At the PBEsol level, VHf<sub>3</sub> [Fm-3m, #225] shows a volume per atom of 19.4 A^3/atom.

According to LDA, MgBrAt [C2/m, #12] has a volume per atom of 30.9 A^3/atom.

According to MACE-MPA-0 (machine-learned potential), SnGe [F-43m, #216] has a volume per atom of 28.5 A^3/atom.

At the r2SCAN level, MgScCu2Ga2 [P-3m1] shows a volume per atom of 16.0 A^3/atom.

At the MACE-MPA-0 (machine-learned potential) level, CoIr<sub>2</sub>Ru [I4/mmm, #139] shows a volume per atom of 13.5 A^3/atom.

According to r2SCAN, Ag<sub>4</sub>YLa<sub>5</sub> [P4/mmm, #123] has a volume per atom of 29.4 A^3/atom.

At the MACE-MPA-0 (machine-learned potential) level, Ti2InAl [P4/mmm] shows a volume per atom of 17.5 A^3/atom.

According to PET-OMat-S (machine-learned potential), Ca<sub>3</sub>SrGe<sub>2</sub> [Pmc2<sub>1</sub>, #26] has a volume per atom of 29.7 A^3/atom.